Computed values

DFT (r2SCAN) run on S-decorated O vacancy near the interface of amorphous HfO2 on amorphous SiO2, distance from interface 1 into the amorphous HfO2: 1.2 Å (remark: one site in one model; a nearby site is lower; a lower state of another sort isn't counted; a lower structure may be missing; includes a wider rearrangement of the stack; not checked against measurements) finished: ΔEr of passivation with orthorhombic S8 as source (ΔEr < 0 exothermic), EF = midgap of a-HfO2 = -1.65 eV, E_pass for H2S passivation with H2 evolution, negative if exothermic, EF = midgap of amorphous HfO2 = -1.37 eV